According to r2SCAN, a Ga atom (bonded to 5 O; to 4 O without the defect; 2.43 Å from the defect) at interstitial H (charge +1; as a hydroxyl; nearest metals Ga at 2.4 Å, Zn at 2.5 Å, Zn at 2.6 Å, Ga at 2.7 Å and Ga at 3.0 Å) in amorphous Ga-Zn oxide (Ga:Zn = 2:1) (remark: such values missed their lab check; a learned potential made the glass; includes a lasting rearrangement of the glass) has a nuclear quadrupole coupling constant C_Q of ⁷¹Ga of 25.6 MHz and an EFG asymmetry parameter η of 0.34.

At the binary-encounter-Bethe (BEB) theory on G0W0 levels//ωB97X-D3(BJ) level, gaseous SiMe(NEt2) (name: (diethylamido)(methyl)silicon) (remark: not checked against measurements) shows an electron impact energy at maximum σ_ion of 69 eV.

According to PBEsol ΔSCF on r2SCAN+rVV10 geometries, a C atom (in C5H2F6O2; bonded to H and 2 C) of reacted hexafluoroacetylacetone (enol) (inserted into a surface Ge-Si bond) on (100) surface of Si0.5Ge0.5 with each dimer capped by OH at silicon and H at germanium, the groups alternating sides along the row (coverage 0.82 per nm²) (remark: not checked against measurements; one random arrangement of the alloy; other products may be lower) has a ΔBE(C 1s) vs. C bonded to H and 2 C in Hhfac(g) of -2.79 eV.

At the LAK on r2SCAN+rVV10 geometries level, 2H-MoTe2:Sn (P63/mmc, [Sn] = 5.4×10²⁰ cm⁻³, 4.17% of Mo sites) (bulk layered crystal, periodic array of neutral dopants, at the undoped r2SCAN+rVV10 lattice, no spin-orbit coupling) (remark: not checked against measurements; the valence band edge is ill-defined) shows a theoretical centre of gravity of the minority-spin impurity band in the band gap above the top of the valence band of 0.42 eV, a theoretical E_min − EV for the minority-spin impurity band in the band gap of -0.03 eV, a theoretical in-gap IB maximum, E_max − Ev (minority spin) of 0.54 eV, a filling fraction of the minority-spin dopant-induced band in the bandgap of 33 %, a projection of the spin-down (minority) in-gap impurity band onto the Sn atom of 2 % and a weight of the minority-spin in-gap impurity band on the neighbors of Sn of 5 %.

At the HSE06-D3(BJ)//r2SCAN+rVV10 level, the reaction O-TiCl3* + H2O → O-TiCl2(OH)* + HCl (co-reactant's ligand exchange; following O-H* + TiCl4 → O-TiCl3* + HCl; the grafted Ti is bonded to two O of the surface) on hydroxylated monoclinic HfO2 (-111) with terminal and bridging OH densities of 2.3 and 2.3 nm⁻² respectively (1.31 nm² cell) (remark: the saddle covers only part of the step) shows a theoretical thin-slab band gap with surface states for the activated complex of 3.51 eV.

According to rev-vdW-DF2, the surface reaction CH3C(O)CHCCCH_ads → CH2C(O)CHCCCH_ads + H_ads on single-crystal Rh(100) (remark: this method missed its lab check) has a transition-state energy relative to the adsorbed reactant of 0.41 eV.

According to DD-RSH-CAM, I on As's site in Al4Sb3As [P-43m] (an ordered alloy) (remark: spin-orbit coupling matters here, and is left out; a charge may not be stable) has an E(+/2+) - E_VBM of 1.17 eV, an E_CBM - E(+/2+) of 0.31 eV, an E(0/+) - E_VBM of 1.21 eV and an E_CBM - E(0/+) of 0.26 eV.

According to r2SCAN+rVV10, the reaction OH* + N2H4 → NHNH2* + H2O (surface group's replacement) on hydroxylated (0001) surface of wurtzite-type ZnO, bearing 5.6 bridging OH groups per square nanometre (1.08 nm² cell) (remark: the polar slab has an unscreened field; the product isn't quite the equation's) has a ZPE correction to the reaction energy, separated reactants → separated products of -0.08 eV.

According to HSE06, a (Al2Ga)≡N• dangling bond near the Si3N4/polar Al0.25Ga0.75N interfaces (0.8 Å into the Al0.25Ga0.75N from interface 2, the N face, (000-1), of Al0.25Ga0.75N against Si3N4, total charge 0, reaction: N• + H2 → N-H + H) (remark: one path at one site in one model; not checked against measurements) has a ΔE(∞), reactants and products each at infinite separation of -0.30 eV.

According to HSE06 on r2SCAN geometries, an O atom (bonded to 1 In and 2 Ga; 3.23 Å from the defect) at an O vacancy (charge +2; the missing O was bonded to 1 In and 2 Ga; nearest metals Ga at 2.0 Å, In at 2.4 Å, Ga at 3.0 Å, Ga at 3.1 Å and Ga at 3.2 Å) in amorphous mixed oxide of indium, gallium and zinc in the atomic proportions 1:2:1 (remark: such values missed their lab check; a learned potential made the glass) has a C_Q(¹⁷O) of 4.41 MHz.

According to rev-vdW-DF2, the reaction CH3OH* → CH3O* + H* on Ir(111) precovered with 7.8 Cl per nm² (1.03 nm² cell) (remark: the layer rearranges into a higher form than its reference, and a lower one may exist; the search may have missed a lower arrangement of the layer) has an O-H separation at the saddle point for the dissociating bond of 1.73 Å, a modulus of the imaginary harmonic frequency of the transition structure on a rigid slab of 69 1/cm, a transition-state net Bader charge of the adsorbate of -0.19 e and a ZPVE correction to the forward barrier height of -0.16 eV.

At the HSE06 ΔSCF on r2SCAN+rVV10 geometries level, a Cl atom (bonded to Al, and to Al of the surface; Cl-Al 2.39 Å, Cl-surface Al 2.24 Å) of intact adsorbed AlCl3 on AlN(0001), with three F for every four top Al atoms (coverage 1.00 per nm²) (remark: its lab check passed, but had no case like this; the slab has an unscreened polarization field; partly dissociated, with a bond stretched by over 18%; the slab's own field lowers the top's lines by roughly 0.55 eV against the substrate's; at best metastable, as a reacted form is lower; a bond of the surface opens) shows a binding energy Eb of the chlorine 2p3/2 level with respect to the vacuum level of the surface without adsorbates (calibrated to one measured line) of 205.71 eV.

According to r2SCAN + one-dimensional multiphonon theory with HSE06 coupling, Y on the Ca site in fluorite CaF2 (net spin 1 μB at charge 0 and 0 μB at charge -1, in a metastable form at charge -1) (remark: one charge is never the lowest (negative U); one charge would lose its carrier to a band; such values missed their lab check badly, and real capture can be far faster) has a direct multiphonon electron capture cross-section at 300 K, charge state 0 of 5.1e-22 cm².

According to ωB97M-V/SMD//B3LYP-D4, the aqueous cleavage of the Si-O bond of SiF3-OGa(OH)2(H2O) (a cluster model of a silicate of Ga) by F⁻ (3 further explicit waters, etchant at 1 mol/L, associative path) (remark: this method missed its lab check; includes the metal's uptake of water; the metal may hold too few waters; forms with a further bridge, which can be much lower, were left out) has a Gibbs energy ΔG at 25 °C of the third intermediate (an adduct) referenced to infinitely separated reactants of -38.1 kJ mol⁻¹, a fourth transition-state free energy with respect to infinitely separated reactants (hydrogen transfer, 25 °C) of -26.7 kJ mol⁻¹, a Gibbs free energy of the fourth intermediate (adduct) relative to the separated reactants at 25 °C of -28.6 kJ mol⁻¹, a free-energy difference at 25 °C (fifth transition state, with Si–O cleavage, minus separated reactants) of -6.3 kJ mol⁻¹ and a ΔGPC relative to isolated reactants (T = 25 °C) of -20.9 kJ mol⁻¹.

According to r2SCAN+rVV10, the etch step *In + *OH + HF(g) + NH3(g) → *In-F + H2O(g) + NH3(g) (HF turning OH into H2O, with NH3 as the proton's relay) on bixbyite In2O3(111) hydroxylated with 3.4 bridging OH nm⁻² (1.78 nm² cell) has a ZPE correction to the coadsorption energy of both molecules before reaction of 0.18 eV and a ZPE correction to the reaction energy (separated reactants → separated products) of 0.02 eV.

At the r2SCAN+rVV10 level, a free-standing Hf0.5Zr0.5O2 slab (parent phase: tetragonal P42/nmc, orientation: (110), cation layers: 12) (indexed on a 3.6 × 3.6 × 5.2 Å cell, Hf and Zr in alternate planes, bare) (remark: the same calculation in HSE06 missed its lab check; it may have no barrier to the lower form; only metastable; the k-mesh can miss a band edge) shows an E_vac − E_VBM(bulk) averaged over both surfaces of 7.96 eV.